orthorhombic Y₂PdAu₃Ga₄ in C222, tin substituting for gallium (Sn_Ga) (site 2 of 3), substituted fraction x = 1/12; r2SCAN; density of states within about 0.4 eV of the Fermi energy 0.439 states/eV per atom
trigonal Pt₂InS₃ in P3̄m1; rSCAN; density of states within about 0.4 eV of the Fermi energy 0.293 states/eV per atom